Compound  Case  Functional  Remark  0 K thermochemical limit for the reaction [eV]
gas-phase ion-pair formation e⁻ + Mn(MeCp)(CO)3 → Mn(CO)3⁺ + MeCp⁻ + e⁻  -  B2GP-PLYP-D3(BJ)//ωB97X-D3(BJ)  not checked against measurements; the double hybrid and the other functionals disagree  11.25
the gas-phase dissociative ionization e⁻ + (SiMe2OMe)2O → CH3OSi(CH3)2OSi(CH3)2OCH2⁺ (rearranged) + H + 2 e⁻  parent molecule: 1,3-dimethoxytetramethyldisiloxane  ωB97M-V//ωB97X-D3(BJ)  not checked against measurements  9.73
gas-phase dissociative electron attachment e⁻ + SiCl3(OtBu) → SiCl3⁻ + OtBu  -  r2SCAN-D4//ωB97X-D3(BJ)  not checked against measurements  2.06
gas-phase dissociative ionization e⁻ + InMe2(CH2SiMe3) → InMe(CH2SiMe3)⁺ + CH3 + 2 e⁻  -  B2GP-PLYP-D3(BJ)//ωB97X-D3(BJ)  not checked against measurements  8.21
gas-phase dissociative ionization e⁻ + AlCl3(NMe3) → AlCl3 + NMe3⁺ + 2 e⁻  -  B2GP-PLYP-D3(BJ)//ωB97X-D3(BJ)  not checked against measurements  9.64
gas-phase dissociative electron attachment e⁻ + RuMe3 → RuMe2 + CH3⁻  -  CCSD(T)//ωB97X-D3(BJ)  not checked against measurements  2.44
the gas-phase dissociative ionization e⁻ + Zn(O2CH)2 → Zn(O2CH)⁺ + O2CH + 2 e⁻  -  ωB97M-V//ωB97X-D3(BJ)  not checked against measurements  12.80
gas-phase dissociative electron attachment e⁻ + Et2S2 → CH3CH2SSCH2 + CH3⁻  parent molecule: diethyl disulfide  r2SCAN-D4//ωB97X-D3(BJ)  not checked against measurements  3.33